compound  theory  density of states N(E) averaged over approximately EF ± 0.2 eV [states/eV per atom]  average band velocity magnitude at EF [10⁵ m/s]  spin polarization near EF [%]  max. atomic spin moment ms [μB]  measured
L12 Pd3Fe  r2SCAN  0.608  3.939  -48.35  3.480  ordered moment 2.7 μB (Cu3Au type, for Fe)